First-principles data

crystal & symmetry & case & theory & result & observed \\
\hline
ε-FeSi & P2_13 & - & SevenNet-l3i5 (machine-learned potential) & volume per atom 11 A^3/atom & - \\
rock-salt MgO & - & biaxial ε∥ = +3%, (001) plane & HSE06@PBE & calculated Eg^dir 6.019 eV & unstrained MgO (Fm-3m): band gap 7.8 eV (direct) \\
ZrTi3Si4 & P21/m & - & PET-MAD-S 1.6 (machine-learned potential) & K0 135 GPa & - \\
HfSi5N8 & I-4 & - & GFN1-xTB (tight binding) & lowest q = 0 optical phonon frequency ν_opt (minus sign if imaginary) 101.9 cm⁻¹ & - \\